r2SCAN run on LiTl2LuCl6 [Fm-3m] finished: net magnetic moment = 0.00 μB/atom
r2SCAN+U run on AcBi2NiNpO9 [No. 4] finished: computed least direct gap = 0.35 eV
r2SCAN run on OsInGa2 [No. 136] finished: volume = 19.2 Å³/atom
r2SCAN run on NiSiP4 [P21/c] finished: volume = 14.5 Å³/atom
r2SCAN+U run on CoFe2F6 [P42/mnm] finished: formation energy = -2.48 eV/atom
HSE06 run on Ni2In-type SrF2 finished: computed band gap = 8.29 eV
r2SCAN+rVV10 run on Zr2Te3Br [No. 11] finished: density = 5.86 g/cm³, energy above competing phases = 30 meV/atom, cohesive energy = 4.65 eV/atom, states at Fermi level = 0.45 per eV per atom
PBE run on Na2Fe3F8 [No. 160] finished: computed least direct gap = 0.74 eV